DFT results

| formula | symmetry | system | method | calculated band gap [eV] | experimental value |
|---|---|---|---|---|---|
| LiAlNb2O6 | Pmm2 | - | DFT (r2SCAN) | 0.00 | - |
| NiFe | No. 129 | (110) in-plane biaxial strain of -1% | WC | 0.00 | - |
| Zr3CN2 | No. 12 | - | r2SCAN+D3(BJ) | 0.00 | - |
| In2Te3 | - | sheet, -1% biaxial strain in its plane | DFT (PBE) | 0.00 | - |
| ZrO2 | No. 137 | biaxially strained by -3.6% in the (110) plane, cell otherwise fixed | BLYP | 3.97 | unstrained ZrO2 (tetragonal, P42/nmc): band gap 5.8 eV |
| Ga4TeSeS2 | P3m1 | - | GW (G0W0@PBE) | 1.25 | - |
| B2NP | No. 187 | - | DFT (LDA) | 0.45 | - |
| GaHfN2F | No. 187 | - | hybrid DFT (HSE06) | 2.85 | - |
| hcp Cd | - | +2.25% [11-20] uniaxial strain | DFT (r2SCAN) | 0.00 | unstrained Cd (P63/mmc): band gap 0 eV (a metal, no gap) |
| TaNbMo2P4 | No. 38 | (001) in-plane biaxial strain of +3% | AM05 | 0.00 | - |
| PbSO4 | - | sheet | revPBE | 3.95 | - |
| LaLuY2O6 | No. 121 | - | HSE03 | 3.99 | - |
| CuGaO2 | No. 160 | P = 3 GPa | WC | 0.00 | CuGaO2 (phase not stated) at ambient pressure: optical gap 3.6 eV (direct absorption edge, at F and L points) |
| Zr2S2SeTe | No. 156 | - | DFT (r2SCAN) | 0.00 | - |
| Ru7Rh | No. 38 | +2.4% shear deformation between [001] and [100] | DFT (r2SCAN) | 0.00 | - |
| TaTiC2 | No. 166 | +2.4% [1-100] uniaxial strain | DFT (PBE) | 0.00 | - |